{"formula": "EuAuIn", "sg": "Pnma", "xc": "DFT (r2SCAN)", "interband part of Im ε(ω) at a photon energy of 0.5 eV": 79, "interband part of Im ε(ω) at a photon energy of 0.75 eV": 53, "interband part of Im ε(ω) at a photon energy of 1 eV": 42, "interband part of Im ε(ω) at a photon energy of 1.25 eV": 29, "interband part of Im ε(ω) at a photon energy of 1.5 eV": 20, "interband part of Im ε(ω) at a photon energy of 2 eV": 15}
{"formula": "Ga4Cr2O9", "sg": "P-3c1", "xc": "r2SCAN+U", "first-order pressure coefficient of the electronic gap [meV/GPa]": 13.5, "calculated derivative of the band gap with respect to ln V [eV]": -3.17, "calculated derivative of the smallest direct gap with respect to ln V [eV]": -3.12, "logarithmic derivative of the magnetic moment with respect to volume": 0.19, "bulk modulus under hydrostatic loading [GPa]": 235}
{"formula": "ZnGa5Al4", "sg": "C2/m", "xc": "DFT (r2SCAN)", "average partial charge on zinc by Bader partitioning [e]": -0.48, "average partial charge on gallium by Bader partitioning [e]": -0.42, "average partial charge on aluminum by Bader partitioning [e]": 0.64}
{"formula": "Pd5Si", "sg": "Cmcm", "xc": "DFT (r2SCAN)", "interband part of Im ε(ω) at a photon energy of 3 eV": 11, "interband part of Im ε(ω) at a photon energy of 5 eV": 4.9}